formula; space group; theory; result
Ba2 O6 W1 Zn1; Fm-3m, No. 225; hybrid DFT (HSE06); lowest optical phonon frequency at Γ (imaginary shown as negative) 115.9 cm^-1
Cu1 Hf1 Ni1 Pt1; Pmmm, No. 47; DFT (PBEsol); "lowest optical phonon frequency at Γ (imaginary shown as negative) 110.4 cm^-1; EPC constant λ 0.410; 300 K electron mean free path 4.352 nm"